First-principles data

Task: estimate the DFT (LDA) result for Ni7Co [#225] (under biaxial strain of -0.5% in the (001) plane).
Answer: DOS within ~0.2 eV of EF 1.522 states/eV per atom, spin polarization near the Fermi level -79.61 %, largest atomic spin magnetic moment 1.599 μ_B, elastic strain energy 0.507 meV atom⁻¹ and mean biaxial stress (tension positive) -1.698 GPa

Q: What does optB88-vdW give for Ta2PdTe5Se [#8]?
A: The DOS within ~0.2 eV of EF is 0.219 states/eV per atom.